According to DD-PBE0 on HSE06 geometries, the Li$_{\mathrm{Ga}}$–H$_{\mathrm{i}}$ pair in hexagonal gallium mononitride (charge 0, spin 1/2, about Cs symmetry, nucleus: Ga with 4 N at 1.92 to 1.94 Å, 1.94 Å from the atom with the most spin, mean of 2 alike) (remark: the isotropic part lacks core polarization) has an isotropic ⁶⁹Ga hyperfine coupling a of -98.7 MHz and an axial ⁶⁹Ga hyperfine coupling b (A∥ = a + 2b) of 1.54 MHz.
According to DD-PBE0 on HSE06 geometries, Zn on Ga's site next to a vacancy of As in zinc-blende GaAs (F-43m) (charge +1, spin 1/2, about Cs symmetry, nucleus: Ga with 4 As at 2.45 to 2.47 Å, 4.04 Å from the atom with the most spin) (remark: this charge is never the stable one; the isotropic part lacks core polarization) has an isotropic ⁶⁹Ga hyperfine coupling a of 57.5 MHz and an axial ⁶⁹Ga hyperfine coupling b (A∥ = a + 2b) of 4.34 MHz.
At the HSE06 level, the In$_{\mathrm{Ga}}$–Mg$_{\mathrm{Ga}}$ pair in monoclinic gallium sesquioxide (charge +1, spin 1, on the Ga site with 6 O at a mean 2.00 Å and the Ga site with 6 O at a mean 2.00 Å, about C1 symmetry, nucleus: Ga with 4 O at 1.81 to 1.91 Å, 3.65 Å from the atom with the most spin) (remark: the isotropic part lacks core polarization) shows an isotropic ⁶⁹Ga hyperfine coupling a of -39.8 MHz and an axial ⁶⁹Ga hyperfine coupling b (A∥ = a + 2b) of 1.10 MHz.
At the HSE06 level, O on P's site next to a vacancy of Ga in zinc-blende GaP (F-43m) (charge 0, spin 1, about C3v symmetry, nucleus: Ga with 4 P at 2.36 to 2.37 Å, 4.6 Å from the atom with the most spin, mean of 6 alike) (remark: the isotropic part lacks core polarization) shows an isotropic ⁶⁹Ga hyperfine coupling a of -4.37 MHz and an axial ⁶⁹Ga hyperfine coupling b (A∥ = a + 2b) of -0.12 MHz.